Simulation summary

According to DFT (r2SCAN), the indium aluminum arsenide In$_{2}$Al$_{3}$As$_{5}$ [R$\bar{3}$m, No. 166] has a mass density of 5.655 g/cm³, a mean NN distance of 2.674 Å, an a-axis lattice constant of 3.841 Å, a unit cell dimension c of 47.25 Å and a mean distance d$_{avg}$ of the 6 nearest atoms from the As site of 2.723 Å.
At the MACE-MPA-0 (machine-learned potential) level, the barium tin germanide Ba$_{2}$SnGe [Amm2, No. 38] shows a bulk modulus K of 33 GPa.
At the DFT (r2SCAN) level, the cesium strontium manganese bromide Cs$_{2}$SrMnBr$_{6}$ [Fm$\bar{3}$m, No. 225] shows a max. atomic spin moment m$_{s}$ of 4.610 Bohr magnetons.
According to hybrid DFT (HSE06), CuAu-I-type PtMn (-0.8% uniaxial strain along [001]) has a net magnetic moment μ of 0.00 μ_B/atom.
At the hybrid DFT (HSE06) level, the strontium tin oxide SrSnO$_{2}$ [Pmmn, No. 59] shows a mean atomic volume of 21.5 Å³ per atom.
At the r²SCAN+rVV10 level, NbS [Pm-3m] shows a calculated E$_{g}$ of 0.00 eV.
At the DFT (PBEsol) level, TaMoAsP [Imm2, No. 44] shows a room-temperature resistivity of 19.6 uOhm cm.
At the DFT (PBEsol) level, intermetallic LaPd$_{2}$Al [Pmmn, No. 59] shows a ΔH$_{f}$ of -0.84 eV per atom.
According to DFT (r2SCAN), MgLaScZrO [Pmmm, No. 47] (remark: doubtful: the cell and its end members may not have kept one structure) has an E$_{mix}$ (ref. MgSc$_{2}$ZrO and MgLa$_{2}$ZrO, both P4/mmm) of 78.43 meV/atom.
According to DFT (PBEsol), Ca2Zn2Sb2O [P63/mmc] has an elastic Debye temperature θ$_{D}$ of 287.0 K.
At the DFT (PBEsol) level, the barium calcium sulfide BaCa$_{3}$S$_{4}$ [P4/mmm, No. 123] shows a lowest zone-centre optic mode frequency (negative when imaginary) of 59.67 1/cm, a mean high-frequency relative permittivity of 5.160 and a long-wavelength index of refraction (isotropic average) of 2.272.
At the PBEsol+D3 level, the tin fluoride SnF$_{4}$ [I$\bar{4}$3m, No. 217] shows a lowest zone-centre optic mode frequency (negative when imaginary) of -55.57 1/cm.
At the DFT (r2SCAN) level, the cesium aluminum sulfide CsAlS$_{2}$ [Ama2, No. 40] shows an a-axis lattice constant of 5.843 Å, a b-axis length of 12.72 Å, a unit cell dimension c of 7.485 Å, a mass density of 2.675 g/cm³, a mean NN distance of 2.579 Å and an average distance d$_{avg}$ from S to the 2 nearest atoms of 2.257 Å.
At the hybrid DFT (HSE06) level, Pb$_{4}$SeTe$_{3}$ [P4/mmm, No. 123] shows a calculated minimum direct band gap of 0.754 eV.
At the DFT (r2SCAN) level, Na2InNbO4 [I-42m] shows an effective mass of electrons of 0.61 m_0.
At the DFT (r2SCAN) level, Hg6S5Se [R3m] shows a ΔH$_{f}$ of -0.23 eV per atom.